DFT results

[r2SCAN] monoclinic HfO2, 3-fold O lattice site: distance from O to Hf (the nearest Hf) = 2.03 Å, stretching force constant between O and Hf (the nearest Hf) = 7.6 eV/Å², distance from O to Hf (the 2nd nearest Hf) = 2.04 Å, stretching force constant between O and Hf (the 2nd nearest Hf) = 6.7 eV/Å², distance from O to Hf (the 3rd nearest Hf) = 2.13 Å, stretching force constant between O and Hf (the 3rd nearest Hf) = 3.9 eV/Å²
[RPBE + dilute-defect thermodynamics] orthorhombic Al6Re (Cmcm), rhenium-on-aluminum antisite defect, Wyckoff site with multiplicity 8 and point symmetry m.. (remark: not checked against measurements): effective (Arrhenius) formation energy at 300 °C (stoichiometric crystal) = 1.84 eV, effective (Arrhenius) formation energy at 300 °C (0.2 at.% excess Al) = 3.01 eV, effective (Arrhenius) formation energy at 300 °C (0.2 at.% excess Re) = 0.00 eV
[ωB97M-V/SMD//B3LYP-D4] HF2⁻ attack in water that opens the SiF2O(SiH2O)2 ring (a cluster mimicking strained SiO2) at the Si–O bond of SiF2-O, 3 added explicit waters, c(etchant) = 1 mol/L, along the associative path (remark: this method missed its lab check): Gibbs energy of the third intermediate relative to the separated reactants (adduct, 25 °C) = 6.8 kJ/mol, Gibbs energy of the fourth transition state relative to the separated reactants (Si-O breaks and H transfer, 25 °C) = 9.5 kJ/mol, Gibbs energy of the product complex relative to the separated reactants (25 °C) = -36.7 kJ/mol
[HSE06] V_O near the a-ZrO2/a-Al2O3 interface, within a-ZrO2, 5.6 Å beyond interface 2, first shell of 3 Zr (remark: one site in one model; the defect moves or rebonds away from this site): net spin moment (charge state +2) = 0.00 μB, shortest distance across the vacancy, Zr-Zr (charge state +2) = 3.18 Å